Computed values

Task: estimate the RPBE at r²SCAN's lattice result for S on C's site next to a vacancy of C in 4H-SiC in P63mc (4H polytype, charge +1, Cs symmetry).
Answer: mean distance from S to 3 Si neighbours (for the defect's S) 2.164 Å